{"compound": "TiAl3-type VPt₃", "system": "no spin", "method": "DFT-LDA", "remark": "doubtful: it includes the strain energy of another functional's geometry", "energy relative to the ferromagnetically initialized configuration [meV per V atom]": -1.32}